| crystal | space group | case | theory | N(E) within ~0.4 eV of EF [states/eV per atom] |
|---|---|---|---|---|
| Ti6ZnBi | #200 | neutral Bi on the Zn site (Bi_Zn), cell size N_atoms = 32 | r2SCAN+SOC | 1.333 |
| Mg2Pt3Al | Cmmm | Li substituting for Mg (site 3 of 3), 1 in 12 | HSE06 | 0.169 |